First-principles data

Crystal	Space group	Theory	Remark	Lowest optical phonon at the zone centre (negative if imaginary) [cm⁻¹]
Ag2Te2Se	No. 12	MACE-MPA-0 (machine-learned potential)	-	-34.08
MgVI4	No. 10	MACE-MPA-0+D3(BJ) (machine-learned potential)	-	60.40
CuSn4	No. 125	PET-OMat-S (machine-learned potential)	-	50.09
ZrCo4P2	P42/mnm	r²SCAN	doubtful	122.8